Crystal & Space group & System & Theory & Lattice constant a [Å] & Lattice constant c [Å] & Mean distance from the doped site to its 3 nearest neighbours [Å] & Change in volume per atom [%] \\
\hline
trigonal YScCu$_2$Ga$_2$ & No. 164 & indium substitutional on gallium (In$_\text{Ga}$), 1 in 12 & DFT-r2SCAN & 4.278 & 6.812 & 2.561 & 1.193 \\